{"compound": "(110) surface of silicon with every outermost atom terminated by a single hydrogen atom", "system": "etch step (*Si)(*SiH)2SiH + HCl(g) → (*Si)(*SiH)2SiCl + H2(g) (HCl replacing H), 1.25 nm² cell", "method": "RPBE//r2SCAN+rVV10", "remark": "r2SCAN+rVV10 missed its lab check on barriers", "activation barrier (from the adsorbed state) [eV]": 1.49, "transition-state energy (relative to the separated reactants) [eV]": 1.52, "reverse barrier (from the adsorbed products) [eV]": 1.08}
{"compound": "α-quartz SiO₂(0001) surface with 9.7 geminal OH groups per nm²", "system": "etch step (*O)2SiF2 + CH2F2(g) → (*O)SiF3 + *OCH2F (CH2F2 breaking the Si-O back bond), 1.44 nm² cell", "method": "HSE06-D3(BJ)//r2SCAN+rVV10 with a CCSD(T) cluster correction", "remark": "r2SCAN+rVV10 missed its lab check on barriers; a lower path may exist", "activation barrier (from the adsorbed state) [eV]": 3.38, "transition-state energy (relative to the separated reactants) [eV]": 3.06, "reverse barrier [eV]": 1.57}
{"compound": "Si(001)-(2×1) with all other surface sites capped by H", "system": "reaction Cl* + H* → HCl(g) (recombinative desorption) at the two atoms of one dimer (Si-Cl and Ge-H), 2.36 nm² cell", "method": "RPBE//r2SCAN+rVV10", "remark": "r2SCAN+rVV10 missed its lab check on barriers; no saddle was found", "activation barrier [eV]": 2.05}